DFT results

As2 Ca1 La1 Pd2 in P-3m1, trigonal, under uniaxial strain of +1.2% in the [11-20] direction
functional: HSE12s+SOC
N(E) within ~0.2 eV of EF: 0.219 states/eV per atom
strain energy Es: 1.051 meV per atom
uniaxial stress (tension positive): 1.288 GPa